DFT results

OSc₂Se₂ (201) surface (C2/m) by r²SCAN+rVV10 → IP 5.44 eV
SnWO4 (P213), (201) surface by DFT (r2SCAN) → IP 6.59 eV
ZnGeN2 (Pca21), (010) surface by DFT (r2SCAN) → IP 6.11 eV
I₄In₂Mg (110) surface (P4₂/mbc) by DFT (r2SCAN) → IP 5.26 eV